Calculated properties

At the r2SCAN+rVV10 level, Na3LiTh2Te6 (C2/m) shows a Vzz(Li) of 0.007 ×10²¹ V/m², a ηQ(Li) of 0.39, an abs(CQ) for Li of 0.0063 MHz, a highest Li NQR frequency of 0.0032 MHz, a Vzz(Th) of 3.11 ×10²¹ V/m² and a ηQ(Th) of 0.07.
At the r2SCAN+rVV10 level, hexagonal SrIn2As2 (P63/mmc, no. 194) shows a C11 of 99.1 GPa, a C12 of 29.0 GPa, a C13 of 29.7 GPa, a C33 of 97.7 GPa and a C44 of 31.0 GPa.
At the r2SCAN+rVV10 level, monoclinic KReBr6 (C2/c, no. 15) shows a ħω_p of 0.78 eV, an rms Fermi velocity ⟨v_F²⟩^(1/2) of 1.40 ×10⁵ m/s, a ρ·λ of 123 ×10⁻¹⁶ Ω m², a plasma frequency along the direction where it is lowest of 0.36 eV, a maximum Drude plasma frequency of 0.99 eV and a ρ × λ (best axis) of 83.9 ×10⁻¹⁶ Ω m².
At the DFT (r2SCAN) level, orthorhombic Ba3Pd2Zn3 (Cmcm, no. 63) shows a bare Drude plasma energy of 2.56 eV, a minimum unscreened ħω_p over polarizations of 1.89 eV, a position of the lowest plasmon resonance of 6.86 eV, a Q_LSP (−ε′/ε″) at 633 nm of 0.51, a total solar absorptance of an opaque surface of 40 % and a visible light transmission (VLT) through a 10 nm film of 35 %.
At the r2SCAN+U level, MnCrGeO6 (P42nm) shows a Ge 4p PDOS per atom integrated over occupied states of 0.9, a mean energy of the filled germanium 4p states measured from the valence band edge of -5.35 eV, an O 2p PDOS per atom integrated over occupied states of 4.9 and a mean energy of the filled oxygen 2p states measured from the valence band edge of -3.33 eV.
At the hybrid DFT (HSE06) level, Ca2Cu(Te2O4F2)(TeO3)2 (P-1) shows a magnitude of the largest Cu magnetic moment within atomic spheres of 0.74 μB.
At the DFT (r2SCAN) level, hexagonal ordered ZrZnIn0.5Al0.5 (P-6m2, no. 187) shows a perceptual lightness L* of 74, a CIELAB red-green coordinate a* of 2, a CIELAB yellow-blue coordinate b* of 5 and a C* (CIELAB color) of 5.
At the DFT (r2SCAN) level, tetragonal Ca2Pt3GaAl4 (P-4m2, no. 115) shows a perceptual lightness L* of 87, a CIELAB red-green coordinate a* of -4, a CIELAB yellow-blue coordinate b* of 5 and a C* (CIELAB color) of 6.
According to DFT (r2SCAN), Li2RaSe2 (I4/mmm) has a Bader partial charge averaged over Li sites of 0.87 e, a Bader partial charge averaged over Ra sites of 1.49 e and a Bader partial charge averaged over Se sites of -1.62 e.
According to r2SCAN+rVV10 shifted to the HSE06 gap, orthorhombic C6H7BrO3 (P212121, no. 19) has a threshold energy for direct absorption of 1 per micrometer of 5.53 eV, a calculated optical absorption onset relative to Eg of 0.17 eV, a threshold energy for direct absorption of 10 per micrometer of 5.62 eV, an absorption coefficient at 589 nm from direct transitions of 0.00 per μm and an ideal solar cell efficiency for a 0.5 μm thick absorber with direct absorption only of 0.0 %.
According to r2SCAN+U, orthorhombic Ra2ZnPuO6 (Immm, no. 71) has a net magnetic moment μ of 0.00 μB/atom.
At the r2SCAN+rVV10 level, monoclinic C7H7CuNO6 (C2/c, no. 15) shows a hole effective mass along [100] of 4.8 m_0.
At the DFT (r2SCAN) level, monoclinic Cu6ZnGa2 (C2/m, no. 12) shows a Ga 4p PDOS per atom integrated over occupied states of 2.9 and a normalized first moment of the occupied Ga 4p projected density of states about EF of -4.22 eV.
At the DFT (r2SCAN) level, monoclinic Tl2CaF8 (C2/m, no. 12) shows a shortest Tl–F bond length of 2.08 Å and a shortest Ca–F bond length of 2.18 Å.
According to DFT (r2SCAN), Pd8Ga2Sn (Immm) has a DOS(EF) (with SOC) of 0.32 per eV per atom.
At the r2SCAN+rVV10 level, cotunnite-type barium dibromide shows a shortest Ba–Br bond length of 3.21 Å.
According to DFT (r2SCAN), rhombohedral ZnMn3Cr8S16 (R3m, no. 160) has an in-plane (ab) electron effective mass of 0.87 m_0 and a me*[001] of 0.89 m_0.
At the DFT (r2SCAN) level, Sc3Au5 (P-62m) shows a bare Drude plasma energy of 3.69 eV, a minimum unscreened ħω_p over polarizations of 3.19 eV, a position of the lowest plasmon resonance of 11.50 eV, a total solar absorptance of an opaque surface of 40 %, a visible light transmission (VLT) through a 10 nm film of 26 % and a bandwidth of hyperbolic dispersion of 0.00 eV.
According to DFT (r2SCAN), tetragonal Mg4WRh5 (P4/mmm, no. 123) has an enthalpy of formation of -0.39 eV/atom.
At the DFT (r2SCAN) level, tetragonal MoRh6In (P4/mmm, no. 123) shows a position of the reflectivity dip of 670 nm and a R_min at the reflectivity dip of 67 %.
According to r2SCAN+U+rVV10, tetragonal CuMoTeO6 (P-421m, no. 113) has a VBM offset between the two spin channels of 0.02 eV and an onset of opposite-spin states above the bottom of the conduction band of 1.79 eV.
At the r2SCAN+rVV10 level, C17H16BrNO3S (P-1) shows a me* of 28.00 m_0.
At the DFT (r2SCAN) level, Ba2YO3F (P4/nmm) shows an electron DOS effective mass of 0.86 m_0, an effective density of states for electrons at room temperature of 2e+19 per cm³, a gap to the next-higher conduction band of 0.39 eV, a hole effective mass mp* of 1.5 m_0, a mh* (DOS) of 4.2 m_0 and an effective DOS Nv (T = 300 K) of 2.2e+20 per cm³.
At the r2SCAN+rVV10 level, Tl2Ca(SeO3)2 (C2/m) shows a me* of 0.75 m_0.